Calculated properties

When an adatom of Cr on free-standing monolayer 2H-WSe2 is calculated with HSE06 hybrid DFT (remark: such values missed their lab check), the (+1/0) thermodynamic transition level above the valence band edge is 1.12 eV, the (+1/0) thermodynamic transition level below the conduction band edge is 0.96 eV and the (+1/0) transition level referenced to vacuum is -4.36 eV.

When Br on Ge's site in zinc-blende GeSi (F-43m) is calculated with HSE06 hybrid DFT (remark: a charge may not be stable; a lower state may be missing), the (+2/+1) thermodynamic transition level above the valence band edge is 0.17 eV and the (+2/+1) thermodynamic transition level below the conduction band edge is 0.92 eV.

We ran DD-r2SCAN on a N vacancy defect in β-Si₃N₄ (P6₃/m) (N site surrounded by 3 Si atoms averaging 1.74 Å away, m_tot(q = 0) = 1 μB, m_tot(q = -1) = 0 μB, q = 0 not in its ground-state configuration) and found that its (0/−1) thermodynamic transition level above the valence band edge is 3.67 eV and its (0/−1) thermodynamic transition level below the conduction band edge is 3.28 eV.

We ran HSE06 hybrid DFT on the complex formed by an O vacancy defect and a F substitutional on O in theta-Al₂O₃ (global-minimum configuration found for each charge state) (remark: not checked against measurements) and found that its (+1/0) thermodynamic transition level above the valence band edge is 5.77 eV, its rate of change with pressure of E_T − E_V for the (+1/0) level is 12 meV/GPa and its d[E_C − ε(+1/0)]/dP is 34 meV/GPa.

We ran dielectric-dependent range-separated hybrid r2SCAN on the adsorbed O atom on suspended monolayer SnSe with the puckered, black-phosphorus-like structure (remark: the same atoms are lower as another defect; one charge is never the lowest in HSE06 (negative U); such values missed their lab check) and found that its (0/−1) thermodynamic transition level above the valence band edge is 1.55 eV, its (0/−1) thermodynamic transition level below the conduction band edge is 0.64 eV and its (0/-1) transition level referenced to vacuum is -3.54 eV.

When the complex formed by H at an interstitial site and an O vacancy defect in ZnO (spin-polarized, total moment 0 μB at charge state +3 and 1 μB at charge state +2, not the lowest-energy structure but a metastable one at charge state +3) is calculated with HSE06 hybrid DFT (remark: one charge is never the lowest (negative U); the pair isn't bound at some charges), the (+3/+2) thermodynamic transition level above the valence band edge is 1.27 eV and the (+3/+2) thermodynamic transition level below the conduction band edge is 1.28 eV.

We ran dielectric-dependent range-separated hybrid r2SCAN on substitutional Nb–Se vacancy complex, with Nb at the Mo site, in freestanding monolayer 2H-MoSe₂ (remark: such values missed their lab check) and found that its (0/−1) thermodynamic transition level above the valence band edge is 0.88 eV, its (0/−1) thermodynamic transition level below the conduction band edge is 1.56 eV and its (0/-1) transition level referenced to vacuum is -5.11 eV.

When Mg at an interstitial site in α-GeTe (R3m) is calculated with r2SCAN+rVV10 with HSE06 band edges (remark: a lower state may be missing; spin-orbit coupling matters here, and is left out; this method missed its lab check), the (+2/0) thermodynamic transition level above the valence band edge is 0.66 eV and the (+2/0) thermodynamic transition level below the conduction band edge is 0.06 eV.

When In on Hf's site in HfSiO4 (I41/amd) is calculated with DD-RSH-CAM (remark: a lower state may be missing; the carriers may be the host's own; a charge may not be stable; this method missed its lab check), the (−1/−2) thermodynamic transition level above the valence band edge is 8.22 eV and the (−1/−2) thermodynamic transition level below the conduction band edge is 0.65 eV.

When a F substitutional on O in corundum-type Ga₂O₃ is calculated with HSE06 + a hydrogenic model with r2SCAN's band mass (remark: the host's gap may be too narrow; this method missed its lab check), the (+1/0) thermodynamic transition level above the valence band edge is 4.62 eV and the (+1/0) thermodynamic transition level below the conduction band edge is 0.02 eV.

When W at an interstitial site in YAG (Y₃Al₅O₁₂) (Ia3̄d) is calculated with r2SCAN with HSE06 band edges (remark: a lower state may be missing; spin-orbit coupling matters here, and is left out; less sure for a partly filled d or f shell; an unsure finite-size correction; the host's gap may be too narrow), the (+6/+5) thermodynamic transition level above the valence band edge is 1.38 eV, the (+6/+5) thermodynamic transition level below the conduction band edge is 4.87 eV, the (+5/+4) thermodynamic transition level above the valence band edge is 1.98 eV, the (+5/+4) thermodynamic transition level below the conduction band edge is 4.28 eV, the (+4/+3) thermodynamic transition level above the valence band edge is 3.26 eV and the (+4/+3) thermodynamic transition level below the conduction band edge is 3.00 eV.

When substitutional P on the S sublattice next to an adjacent V_S in the same S sublayer of unsupported monolayer 2H-WS₂ is calculated with dielectric-dependent range-separated hybrid r2SCAN (remark: a charge is only barely stable; such values missed their lab check), the (+1/0) thermodynamic transition level above the valence band edge is 0.07 eV, the (+1/0) thermodynamic transition level below the conduction band edge is 2.85 eV and the (+1/0) transition level referenced to vacuum is -6.36 eV.

When the complex formed by an O vacancy defect and a B substitutional on Si in α-quartz SiO₂ (P3₂21) (spin magnetic moments of 1 and 0 μB in charge states 0 and -1, respectively) is calculated with HISS (remark: the pair isn't bound at some charges; this method missed its lab check), the (0/−1) thermodynamic transition level above the valence band edge is 6.06 eV and the (0/−1) thermodynamic transition level below the conduction band edge is 2.91 eV.

We ran HSE06 hybrid DFT on adjacent S vacancies in the same plane of free-standing monolayer 1T-PtS₂ (remark: the defect holds the carrier little better than the perfect sheet does; an unsure charge correction; such values missed their lab check) and found that its (+2/+1) thermodynamic transition level above the valence band edge is -0.19 eV, its (+2/+1) thermodynamic transition level below the conduction band edge is 2.88 eV and its (+2/+1) transition level referenced to vacuum is -7.21 eV.

When an Er substitutional on Si in 4H-SiC (P6₃mc) (at the 2a Wyckoff position with 4 C nearest neighbours, average distance 1.88 Å) is calculated with r2SCAN with HSE06 band edges (remark: the host's gap may be too narrow; this method missed its lab check; 4f levels left out), the (+1/0) thermodynamic transition level above the valence band edge is 0.48 eV, the (+1/0) thermodynamic transition level below the conduction band edge is 2.65 eV, the (0/−1) thermodynamic transition level above the valence band edge is 0.91 eV and the (0/−1) thermodynamic transition level below the conduction band edge is 2.22 eV. In experiments on SiC (4H, P63mc), the defect level above the valence band is 0.75 eV (for Er, donor, DLTS).

We ran HSE06 hybrid DFT on the complex formed by substitutional In and substitutional B in Si (global-minimum configuration found for each charge state) (remark: the pair may not be bound) and found that its (−1/−2) thermodynamic transition level above the valence band edge is 0.63 eV, its rate of change with pressure of E_T − E_V for the (-1/-2) level is -7 meV/GPa and its d[E_C − ε(-1/-2)]/dP is -11 meV/GPa.